The 99Ru Mössbauer spectrum of C2LaRu2 (Fddd, orthorhombic) was studied in r2SCAN, where its δ_IS (Ru, rel. to Ru metal) equals -0.15 mm/s, its ruthenium nuclear quadrupole coupling e²Qq equals -0.36 mm/s, its principal component of the electric field gradient at the ruthenium site equals -4.63 ×10²¹ V/m² and its EFG asymmetry parameter η at the Ru site equals 0.70.